Computed values

AlZr4C3 in P63/mmc; r2SCAN; bulk modulus 163 GPa
FeSbO4 (iron(III) antimonate) in Cmmm; HSE06; Young's modulus in HSE06 271 GPa; shear modulus 105.9 GPa; bulk modulus in HSE06 205 GPa
Cd2MgSe3 in Imm2; r2SCAN; density 4.81 g/cm³; energy above competing phases 3 meV/atom; cohesive energy 2.90 eV/atom
AgCs5O2Te in P4/mmm; the RPA on the volume (on r2SCAN's orbitals); volume by the RPA 38.47 Å³ per atom